Computed values

formula  system  method  remark  result
amorphous MoO3 surface bearing 4.1 OH groups per square nanometer, a model of the native oxide on Mo metal  reaction O-H* + Ru(tmm)(CO)3 → O-Ru(CO)3(tmm·H)* (Ru(tmm)(CO)3 = tricarbonyl(trimethylenemethane)ruthenium) at a full inhibitor layer of 3-hexyne (bound by hexyne + H* → C6H11*; 2.7 per nm²), cell footprint 1.46 nm²  rev-vdW-DF2//r²SCAN+rVV10  not checked against measurements; a structure isn't fully relaxed; from a constrained structure, not a true saddle; one patch of a glass that a learned potential made  transition-state energy (relative to the separated reactants) 1.66 eV; activation barrier (from the adsorbed state) 2.13 eV; shift of the transition-state energy by the inhibitor (inhibited less uninhibited surface, each at its best site) 1.48 eV
geminal-silanol-terminated α-quartz SiO2(0001) (9.7 OH nm⁻²)  etch step (*O)Si(OH)3 + HF(g) → *OH + SiF(OH)3(g) (HF breaking the last Si-O back bond; once the site has reacted with 1 H2O), computational cell spanning 1.44 nm² in the surface plane  transition-state theory on HSE06-D3(BJ)//r²SCAN+rVV10 with a CCSD(T) cluster correction  r2SCAN+rVV10 missed its lab check on barriers  log10 of the rate of crossing the barrier in s⁻¹ (from the gas at 1 Torr, per free site, 25 °C) -16.2; log10 of the rate of crossing the barrier in s⁻¹ (from the gas at 1 Torr, per free site, 250 °C) -8.4; log10 of the rate of crossing the barrier in s⁻¹ (from the gas at 1 Torr, per free site, 600 °C) -4.1; log10 of the rate constant of crossing the barrier in s⁻¹ (from the adsorbed state, 25 °C) -9.9; log10 of the rate constant of crossing the barrier in s⁻¹ (from the adsorbed state, 250 °C) -0.6
gas-phase electron-impact dissociative ionization e + SiFI → SiI⁺ + F + 2e  -  ωB97M-V//ωB97X-D3(BJ)  not checked against measurements  thermochemical threshold energy at 0 K 13.30 eV
scandium–gold neutral-atom pair in isolation  lowest-lying electronic state obtained  scalar-relativistic r²SCAN  -  highest occupied orbital energy (2.2 Å apart) -3.14 eV
hydroxylated monoclinic ZrO2(-111) facet bearing 4.5 bridging OH groups per square nanometer  reaction [C4H12NSi]* + Ru(EtCp)2 → EtCp* + [C4H12NSi]Ru(EtCp)* (Ru(EtCp)2 = bis(ethylcyclopentadienyl)ruthenium) at a full inhibitor layer of bis(dimethylamino)dimethylsilane (bound by SiMe2(NMe2)2 + H* → SiC4H12N* + C2H7N; 2.3 per nm²), at a gas pressure of 10 Pa, in a 1.33 nm² simulation cell  transition-state theory on ωB97M-V//r²SCAN+rVV10  not checked against measurements; from a constrained structure, not a true saddle; the final products' energy is unknown; the reference layer relaxed to a lower form; with estimated vibrations  log10 of the net rate per site in s⁻¹, ignoring competing reactions (150 °C) -63.3; log10 of the net rate per site in s⁻¹, ignoring competing reactions (250 °C) -51.5; log10 of the net rate per site in s⁻¹, ignoring competing reactions (350 °C) -43.5
reaction Ru(tmm)(CO)3* + O* → Ru(CH2C(CH)CH2)(CO)3* + OH* on Ru(0001)  tmm: trimethylenemethane  r²SCAN+rVV10//rev-vdW-DF2  the same calculation in rev-vdW-DF2 missed its lab check  activation barrier from the separately adsorbed reactants 1.60 eV
gaseous 1-ethylcyclopentadiene (EtCpH)  C atom (bonded to 3 C), molecule in vacuo  r²SCAN on r²SCAN+rVV10 geometries  -  Bader charge of C (ground state) -0.05 e; Bader charge of C (with the core hole, counting its charge) -1.18 e
melt-quenched amorphous InGaZnO4 (quench rate 270 K/ps)  O atom (bonded to 4 In; 2.48 Å from the defect) at interstitial H (charge -1; as H on metal; nearest metals In at 1.8 Å, In at 1.9 Å, In at 2.6 Å, Zn at 3.2 Å and In at 3.6 Å)  LAK on r²SCAN geometries  such values missed their lab check; a learned potential made the glass; usually not the lowest form at this charge; the sign means little, as η is near 1  quadrupole coupling C_Q of ¹⁷O -2.35 MHz